PBEsol+DMFT predicts that the (10-10) facet of YPd<sub>2</sub>Si (space group P6<sub>3</sub>/mmc, #194) (7.3 Å thick film) has a theoretical bandgap energy of 0.0 eV.

DFT-PBEsol gives a neutral arsenic vacancy defect (site 1 of 2) in Ga<sub>5</sub>N<sub>2</sub>As<sub>3</sub> (space group C2, #5) (30 atoms per supercell) an electronic density of states near the Fermi level (within about 0.4 eV) of 0.125 states/eV per atom.

PBEsol+DMFT gives CrPt<sub>6</sub>In (space group P4/mmm, #123) a highest long-lived on-site d-electron moment in the paramagnetic (PM) phase of 3.464 μB and a maximum equal-time d-shell moment of 3.725 μB.

DFT (r2SCAN) gives the (010) facet of Pd<sub>6</sub>Cu<sub>5</sub>Ge (space group Cmmm, #65) (6.3 Å thick film) a work function of 4.8 eV.

SOGGA predicts that the (100) facet of CoNi<sub>2</sub>Zn (space group I4/mmm, #139) (3.5 Å thick film) (remark: doubtful: it includes the strain energy of another functional's geometry) has a surface energy of 2.3 J/m^2.

hybrid DFT (HSE06) gives a (100) slab of ZrCoPt<sub>2</sub> (approximately 8 Å in thickness, {110}-oriented with respect to the parent tetragonal axes) a work function of 4.4 eV.

DFT-PBEsol gives Na2MgCoF6 (space group R3) a G<sub>VRH</sub> of 31.69 GPa, a polycrystalline Young's modulus (Hill) of 83.42 GPa, a stiffness matrix element C11 of 127.9 GPa, a stiffness matrix element C12 of 63.37 GPa, a stiffness matrix element C13 of 54.38 GPa and a stiffness matrix element C33 of 92.94 GPa.

r2SCAN+rVV10 predicts that indium substituting for tin (5-fold site) in ZrSnS<sub>3</sub>Se (space group P1, #1) (1-in-4 replacement) has a lattice constant a of 3.678 Å, a b of 6.510 Å, a cell parameter along the c axis of 12.45 Å, an average bond length at the dopant site (5 nearest neighbors) of 2.661 Å and a volume change per atom of -0.668 %.